## SrHOBr in P63mc
PBE0 results
calculated widest gap near the Fermi level: 6.387 eV
calculated gap between filled and empty levels: 6.387 eV

## Cu3Nb2O8 (copper niobium oxide) in P-1, In_Cu (site 1 of 2), site fraction 1/6
HSE06 hybrid DFT results
remark: not the ground state
calculated gap between filled and empty levels: 0.388 eV
net spin moment of the cell: 4 μB
largest spin moment on one atom: 0.765 μB

## Ni3Ge2 in R-3m, (0001) surface, 6.1 Å film
vdW-DF-cx results
work function: 4.8 eV

## La-Pt compound LaPt in Fm-3m, (110) surface, film 16.8 angstroms in thickness
sX-LDA results
work function: 3.3 eV

## titanium disulfide in P63mc, isolated sheet, 2 layers thick
HSE06+D3 results
calculated smallest direct gap: 1.107 eV

## (001) IrSiTe surface in P21/c, film 14.5 angstroms in thickness
DFT (PBEsol) results
work function: 4.6 eV

## LiIO3 in P3, neutral I vacancy, 30-atom cell
r2SCAN meta-GGA results
mean outward shift of the defect site's first shell of neighbours: 0.278 Å
largest shift of a host atom: 1.265 Å

## Sr-Y-In compound SrY4In5 in P4/mmm, (110) surface, film 8.0 angstroms in thickness
HSE06 hybrid DFT results
calculated band gap: 0.0 eV